DFT results

aqueous cleavage of the Si-C bond of Si(OH)3-CH2SiH3 (a cluster model of SiC or SiCO) by OH⁻ with N(CH3)4⁺, 3 further explicit waters, etchant at 1 mol/L, its parts already together, associative path by r2SCAN-D4/SMD//B3LYP-D4 (remark: this method missed its lab check) → free energy of activation ΔG_act (25 °C, max. rise from reactants or any prior minimum) 109.2 kJ mol⁻¹, lg(k/s⁻¹) per bond from Eyring theory at 25 °C and c(preassociated etchant) = 1 mol/L -6.3
monoclinic ZrO2 (space group P21/c), La on Zr's site, charge +2, spin 3/2, about C1 symmetry, nucleus: O with 3 Zr at 2.14 to 2.20 Å, 1 La at 2.38 Å and 1 O at 2.39 Å, 2.39 Å from the atom with the most spin by r2SCAN on HSE06 geometries (remark: a lower, rearranged state exists) → spin-up minus spin-down electron count in the atom's Voronoi cell 0.074 electrons
ZnTe (zinc telluride), F_{Te} by G0W0@r2SCAN + r2SCAN+rVV10 relaxation energies (remark: spin-orbit coupling matters here, and is left out; not converged with the cell's size; not checked against measurements) → (+1/−1) CTL above the VBM 1.51 eV
MnP-type NiSi(010) / 4 atomic planes of bcc Ta(110) / MnP-type NiSi(010) junction, listed from the bottom up, matched at 3:11:3 surface cells, strained by up to 1.1%, each crystal's close-packed rows turned from the last one's by 7° then 7° by r2SCAN + Landauer transport (remark: this method missed its lab check on sharp joins of pure metals; an idealized interface; a lower structure may exist) → Sharvin-corrected specific resistance 3.31 fΩ m², electron reflection coefficient R (mean) 65.1 %, Landauer–Büttiker conductance per unit area 0.1966 ×10¹⁵ S/m²
RuAl (space group Pm-3m), free-standing 1.12 nm thick (111) film, 13 atomic layers, both faces Al-terminated, with 6.5 H atoms/nm² adsorbed in an ordered layer on the top face by PBEsol on rescaled r2SCAN geometries → DOS(EF) normalised by the number of atoms in the conductor 0.975 states/(eV atom)
clean tungsten (110) surface, trichloro(cyclopentadienyl)hafnium adsorbed on a full inhibitor layer of (dimethylamino)trimethylsilane (bound by SiMe3(NMe2) → SiC5H14N* + ½ H2; 2.0 per nm²), less one molecule per cell,, 1.48 nm² cell by r2SCAN+rVV10 (remark: not checked against measurements) → ΔE_ads for the molecularly adsorbed state (negative = stable) -3.17 eV
transition state in the aqueous oxidation of the Si-H bond of SiH(SiH3)2-H (a cluster model of silicon) by H2O2 with HCl, 3 further explicit waters, etchant at 1 mol/L, its parts already together, one-step oxidation; at this point: Si-O forms, H-O forms, Si-H breaks, O-O breaks and H transfer by ωB97M-V/SMD//B3LYP-D4 (remark: probably too high, as this functional overestimates saddles with a long O-O bond) → Wiberg bond order (WBO) of the silicon–hydrogen bond to the leaving group 0.66, IAO net charge q(Si) of the central atom 0.25 e, leaving-hydrogen IAO charge -0.02 e, Wiberg index of the developing Si···O bond 0.11
a-Si₃N₄ with an areal density of 4.3 per nm² for NH₂ and 4.3 per nm² for NH, reaction [C4H6O2]H* + RuO4 → [C4H6O2]ORuO2(OH)* at a full inhibitor layer of butanoic acid (bound by nPrCOOH + NH2* → C4H7O2* + NH3; 4.3 per nm²), less one molecule per cell,, 1.16 nm² cell, gas at 10 Pa by transition-state theory on HSE06-D3(BJ)//r2SCAN+rVV10 (remark: not checked against measurements; its edge-sharing tetrahedra may be unusually reactive; its electronic state is in doubt; one patch of a glass that a learned potential made; the slab has a lower form; with estimated vibrations) → log10 of the net turnover frequency in s⁻¹ at 150 °C, neglecting competing reactions -5.3, log10 of the net turnover frequency in s⁻¹ at 250 °C, neglecting competing reactions -4.1, log10 of the net turnover frequency in s⁻¹ at 350 °C, neglecting competing reactions -3.3
ZrSi₂ (zirconium disilicide) (space group Cmcm), (100) surface, axes: 3.7 × 14.8 × 3.7 Å by r2SCAN+rVV10//rev-vdW-DF2 (remark: not checked against measurements) → work function 4.47 eV [expt.: ZrSi2 (Cmcm): work function 3.95 eV]
the gas-phase dissociation PtBr2 → PtBr + Br by r2SCAN-D4//ωB97X-D3(BJ) (remark: not checked against measurements) → bond cleavage energy at 0 K 3.69 eV
polar orthorhombic (Pca21) ZrO2 with Pb on 3.12% of the cation sites and compensating vacancies on 1.56% of the O sites, stress-free, one quasi-random Zr31PbO63 cell, uniform polarization reversal with the polar and spacer layers swapping roles by r2SCAN+rVV10 → mean anion shift relative to the cation sublattice 0.545 Å, effective charge per anion over the polarisation reversal path -1.97 e
CH₃C(CH₃)CH₃* → CH₃CCH₃* + CH₃* on N/Ti-terminated TiN(100) by rev-vdW-DF2 → C–C distance at the transition state (breaking bond) 2.43 Å, ν_imag of the transition state (magnitude, slab frozen) 425 cm-1, Q_ads^TS (Bader, net) -0.69 e, ZPE difference between transition state and initial state -0.13 eV
Si(100)-(2×1), with one H on each dimer atom, reaction SiH3Me → SiH2Me* + H* (opening one of the surface's Si-Si bonds; SiH3Me = methylsilane), 1.18 nm² cell, gas at 10 Pa by transition-state theory on ωB97M-V//r2SCAN+rVV10 (remark: r2SCAN+rVV10 missed its lab check on sticking probabilities) → Arrhenius activation energy referenced to the adsorbed state at 250 °C 2.33 eV, log10 of the rate constant from the adsorbed state in s⁻¹ at 250 °C -9.5, log10 of the reverse rate constant in s⁻¹ at 250 °C -9.0, log10 of the reaction probability at 250 °C -22.4
bare α-Al2O3(0001), Cl atom (bonded to Al of the surface) of reacted GeCl4 (split into Cl3Ge (on Al and O) and Cl (on Al)), coverage 0.73 per nm² by r2SCAN ΔSCF on r2SCAN+rVV10 geometries (remark: its lab check passed, but had no case like this; other products may be lower) → Cl 2p3/2 XPS peak position on a binding-energy scale zeroed at the adsorbate-free surface's vacuum level and calibrated with one measured line 202.86 eV
gallium zinc oxide (amorphous, 1 Ga per 2 Zn), Ga atom (neighbours O at 1.80, 1.87, 1.88 and 1.88 Å; nearest metal Zn at 2.99 Å; 4.92 Å from the defect) at an O vacancy (charge +1; the missing O was bonded to 3 Ga; nearest metals Ga at 1.6 Å, Ga at 1.9 Å, Ga at 2.4 Å, Zn at 3.5 Å and Zn at 3.7 Å) by LAK on r2SCAN geometries (remark: not checked against measurements; a learned potential made the glass; the isotropic part lacks core polarization; this form is never the stable one in HSE06) → a_iso for ⁶⁹Ga 29.0 MHz, ⁶⁹Ga hyperfine tensor principal component with the smallest absolute value 26.1 MHz, ⁶⁹Ga hyperfine coupling Ayy (intermediate-magnitude principal value) 26.2 MHz, gallium-69 principal hyperfine parameter A of largest magnitude 34.7 MHz
hydroxylated monoclinic HfO2(001), with 7.6 bridging OH per nm², band of the umbrella of CH3 bonded to Si (3 modes per cell) at the reacting site after the step O-H* + SiMe3(NMe2) → O-SiMe3* + HNMe2, 1.1 nm² cell by r2SCAN+rVV10 (remark: such values missed their lab check in r2SCAN+rVV10; the product may have lower forms) → intensity-weighted average harmonic wavenumber 1254 cm-1, harmonic frequency with H replaced by D 1001 cm-1
2H-tungsten(IV) selenide, Ca_{W}, with the pure elements as reservoirs by rev-vdW-DF2 with HSE06 band edges (remark: not checked against measurements) → defect formation energy at mid-gap 1.15 eV, favoured charge state with the Fermi energy at the middle of the band gap -1 e
rhodium in place of an tantalum atom in amorphous Ta₄N, mean over sites by DFT-r2SCAN (remark: a learned potential made the glass) → electrons lost by Rh according to Bader charge analysis -1.09 e, V_Bader(Rh) 19.2 Å3, Rh magnetic moment 0.0 μ_B, dNN of Rh 2.31 Å
the gas-phase dissociation ZnF(NH2) → ZnF + NH2 by B2GP-PLYP-D3(BJ)//ωB97X-D3(BJ) (remark: not checked against measurements) → bond cleavage energy at 0 K 3.47 eV
orthorhombic Hf0.5Zr0.5O2(100) on amorphous SiO2, Hf atom (bonded to 6 O at 2.10 to 2.18 Å; 2.2 Å from the defect's centre; 4.1 Å into the orthorhombic Hf0.5Zr0.5O2 from the interface) at an O vacancy (charge +1; spin moment 1 μB; 3.0 Å into the orthorhombic Hf0.5Zr0.5O2 from the interface) in a stack by HSE06 ΔSCF (remark: atoms' shifts narrowly missed their lab check; one small model of the interface; the alloy is an ordered stand-in; the mean of any spin-split line; the frozen core made Hf's shifts 21% too large in test molecules) → core-level Hf 4f binding-energy shift (relative to the mean line inside the orthorhombic Hf0.5Zr0.5O2 without the defect) -0.39 eV
gallium zinc oxide (amorphous, 1 Ga per 1 Zn), Zn atom (bonded to 4 O; 3.23 Å from the defect) at an O vacancy holding one H (charge -1; as H on metal; the missing O was bonded to 2 Ga and 2 Zn; nearest metals Ga at 1.3 Å, Zn at 1.8 Å, Zn at 2.1 Å, Zn at 3.2 Å and Zn at 3.4 Å) by HSE06 on r2SCAN geometries (remark: such values missed their lab check; a learned potential made the glass; metals trap two of the electrons, and in HSE06 such forms are almost never as stable as charge +1) → ⁶⁷Zn quadrupolar coupling constant C_Q 20.6 MHz
clean copper (111) surface, reaction Hf(NMe2)4 → C8H23HfN4* + H* (by C-H scission; Hf(NMe2)4 = tetrakis(dimethylamido)hafnium) at a full inhibitor layer of benzotriazole (bound by benzotriazole → C6H4N3* + ½ H2; 4.7 per nm²), 1.48 nm² cell by r2SCAN+rVV10 (remark: not checked against measurements; a surface atom is drawn up, over an unknown barrier; from a constrained structure, not a true saddle) → transition-state energy relative to the separated reactants 3.21 eV, energy barrier with respect to the adsorbed state 3.91 eV
Si(CH₃)₂(OH)–OSiH₃ + HF (aqueous Si–O cleavage, low-k organosilicate cluster model), 3 further explicit waters, etchant at 1 mol/L, associative path by ωB97M-V/C-PCM//B3LYP-D4 (remark: this method missed its lab check; the change with temperature is unreliable) → lg(k/s⁻¹) per bond from Eyring theory at 80 °C and c(etchant) = 1 mol/L -2.7
the gas-phase dissociative electron attachment e⁻ + RuMeCl → RuMe⁻ + Cl by PBE0-D3(BJ)//ωB97X-D3(BJ) (remark: not checked against measurements; a ground state's spin is unsure) → thermochemical onset at 0 K 3.05 eV
Al (space group Fm-3m), free-standing 3.91 nm thick (111) film, 17 atomic layers by PBEsol on rescaled r2SCAN geometries (remark: this method missed its lab check on elements' work functions) → work function 4.11 eV
rearranged OH-terminated amorphous InGaZnO₄ with 3.4 OH/nm² replaced by Cl, removal of one surface atom as ZnCl2(g), 1.16 nm² cell by rev-vdW-DF2//r2SCAN+rVV10 (remark: not checked against measurements; a rebuilt layer, which a real surface needn't reach; an upper bound; one patch of a glass that a learned potential made) → E_removal (easiest site found, any ligands from the surface) 3.49 eV
isolated neutral Zr–Sb atom pair, lowest electronic state found by scalar-relativistic r2SCAN → HOMO energy at 2.4 Å -4.46 eV
GaN (gallium mononitride), As_{N}-As_{N} complex, charge 0 by DFT-r2SCAN (remark: such values missed their lab check, which had only other elements) → Ga 2p binding energy shift relative to defect-free bulk in the initial-state approximation (single atom 1.5 Å from the defect centre) 0.17 eV, Ga 2p binding energy shift relative to defect-free bulk in the initial-state approximation (single atom 2.7 Å from the defect centre) 0.13 eV, initial-state chemical shift of the Ga 2p binding energy with respect to the defect-free host, averaged over 3 atoms located 2.8 Å from the center of the defect 0.12 eV, initial-state chemical shift of the Ga 2p binding energy with respect to the defect-free host, averaged over 2 atoms located 3.6 Å from the center of the defect 0.13 eV, initial-state chemical shift of the Ga 2p binding energy with respect to the defect-free host, averaged over 2 atoms located 3.7 Å from the center of the defect 0.09 eV
alpha-quartz SiO2 (space group P3221), C on Si's site next to C on Si's site, charge +1, spin 1/2, about C1 symmetry, nucleus: Si with 4 O at 1.61 Å, 4.11 Å from the atom with the most spin by DFT-HSE06 (remark: the isotropic part lacks core polarization) → Si-29 contact hyperfine constant -1.90 MHz, ²⁹Si anisotropic HFCC A_aniso (A∥ = A_iso + 2A_aniso) -0.46 MHz
cyclo[C(CH2CH3)CH2CH2CH2CH] adsorbed on Al/Ir-terminated IrAl(110) by detailed balance with unit sticking on r2SCAN+rVV10//rev-vdW-DF2 (remark: the same calculation in rev-vdW-DF2 missed its lab check on binding energies) → log10(k_des/s⁻¹) at 200 °C 3.0, log10(k_des/s⁻¹) at 300 °C 5.6, log10(k_des/s⁻¹) at 400 °C 7.5
indium zinc oxide (amorphous, 1 In per 3 Zn), Zn atom (bonded to 4 O at 1.90 to 2.05 Å) (the lower in coupling of 2 such), defect-free, quenched sample 3 by HSE06 on r2SCAN geometries (remark: such values missed their lab check; a learned potential made the glass) → ⁶⁷Zn quadrupolar coupling constant C_Q -27.9 MHz
(2×2)-O/Ru(0001) (0.25 ML, hcp hollow), Cl atom (bonded to In) of intact adsorbed InCl3, coverage 0.99 per nm² by r2SCAN ΔSCF on r2SCAN+rVV10 geometries (remark: not checked against measurements; partly dissociated, with a bond stretched by over 18%; at best metastable, as a reacted form is lower) → Cl 2p3/2 CLS vs. In-bonded Cl in gas-phase InCl₃ (WF of the adsorbate-free surface added) -2.86 eV, initial-state part of BE(Cl 2p3/2) + Φ(adsorbate-free surface) − BE(2p3/2 of In-bonded Cl in InCl₃ gas) -0.89 eV, final-state component ΔE_final of the Cl 2p3/2 shift from Cl bonded to In in InCl₃ gas, after addition of the work function of the surface without adsorbate -1.97 eV